DFT results

Tantalum incorporated on the hafnium sublattice in monoclinic hafnium oxide in P21/c, no. 14 (global-minimum configuration found for each charge state) was studied in HSE06 (remark: not checked against measurements), where its relaxation volume ΔV_rel of the 0 charge state equals -1.6 Å³.

α-PbO2-type TiO2 with 2 N for O and 1 O vacancy in 16 formula units (stress-free P1 structure, lowest-energy arrangement identified) was studied in r²SCAN+rVV10 (remark: not checked against measurements; the α-PbO2-type cell's phonons weren't tested), where its smallest unit cell dimension equals 4.550 Å, its intermediate lattice parameter equals 4.908 Å, its length of the longest cell axis equals 5.505 Å, its unit-cell volume per formula unit (V/Z) equals 30.73 Å³ and its largest atomic shift from an ideal position equals 0.35 Å.